Computed values

trigonal CsTlZrF6 (P312) by SCAN0 -> computed band gap 7.26 eV
rhombohedral BaSrAuGa (R3m), at the lattice parameters of BaSrIrGa by HSE06 -> computed band gap 0.00 eV
triclinic LaNiO4 (P-1), -2% [001] uniaxial strain by PBEsol+DMFT -> computed band gap 1.49 eV
trigonal InSiCN (P3m1) by MS2 -> computed band gap 1.72 eV
hexagonal antimony selenobromide (P63mc), at the lattice parameters of SbSeCl by r2SCANh -> computed band gap 1.23 eV [observed: unstrained SbSeBr (SbSI type, Pnma): band gap = 1.84 eV]
Y2O2ClI (P4mm) by HSE06 -> computed band gap 4.55 eV
Na2GeMoN4 (I-4), +1.6% uniaxial strain along [001], other dimensions held by HSE06 -> computed band gap 2.81 eV
monoclinic Lu6In3PN2 (C2/m) by r2SCAN+SOC -> computed band gap 0.00 eV